Simulation summary

Task: estimate the PBEsol result for fluorine substituting for oxygen (F_O) in MnP2O6 (space group P-31m, trigonal) (1 in 18).
Answer: cell length a 4.532 Å, lattice parameter c 4.731 Å, average nearest-neighbor distance at the 2-coordinate dopant site 1.960 Å and volume change per atom 2.219 %

Task: estimate the PBEsol result for SnHfO4 (100) (space group Cmmm, orthorhombic) (10.2 Å film).
Answer: mean NN distance 2.019 Å, film thickness measured between the outermost atomic centers 9.324 Å and shortest interatomic distance 1.962 Å

Q: What does rev-vdW-DF2 give for Ga substituting for Ge in Sc2Ge2Te5 (space group P-3m1) (1 in 8)?
A: The cell length a is 4.157 Å, the lattice parameter c is 17.10 Å, the average nearest-neighbor distance at the 6-coordinate dopant site is 3.000 Å and the volume change per atom is -0.377 %.

Task: estimate the r2SCAN+rVV10 result for a neutral phosphorus vacancy (V_P) in CuCaP (space group P63/mmc, hexagonal) (24-atom cell).
Answer: DOS within ~0.4 eV of EF 0.292 states/eV per atom

Task: estimate the PBEsol+U result for vanadium substituting for titanium in PX-phase TiPbO3 (25% V).
Answer: total spin moment per cell 0.999 μ_B and largest atomic spin magnetic moment 1.029 μ_B

Task: estimate the PBE+rVV10L result for a sheet of WMoS3Se (space group Cm) (1 layer).
Answer: theoretical band gap 1.71 eV

Q: What does r²SCAN give for alpha-GeTe (11-20) (6.2 Å film) (remark: doubtful: it includes the strain energy of another functional's geometry)?
A: The surface energy per unit area is 0.36 J/m2.

Q: What does PBEsol give for InSc2N3 (100) (space group P21/m, monoclinic) (16.6 Å film)?
A: The mean NN distance is 2.174 Å, the film thickness measured between the outermost atomic centers is 15.29 Å and the shortest interatomic distance is 1.992 Å.

Task: estimate the PBE+D3(BJ) result for sulfur substituting for tellurium (S_Te) in NbInSe2Te2 (space group P2/m, monoclinic) (1 in 8).
Answer: cell length a 6.072 Å, unit cell dimension b 3.665 Å, lattice parameter c 6.943 Å, average nearest-neighbor distance at the 3-coordinate dopant site 2.574 Å and volume change per atom -1.354 %

Q: What does r²SCAN give for AlYO3 (11-20) (space group R-3c, rhombohedral) (8.0 Å film)?
A: The E_vac − E_CBM is 2.07 eV.

Task: estimate the r2SCAN+rVV10 result for TaWS2Se2 (space group P3m1, trigonal).
Answer: DOS within ~0.4 eV of EF 0.336 states/eV per atom

Task: estimate the PBEsol result for a neutral germanium-on-silicon antisite (Ge_Si) (site 4 of 4) in ordered Ge0.3Si0.7 (space group Imm2, orthorhombic) (30-atom cell, Si-rich).
Answer: E_f -0.06 eV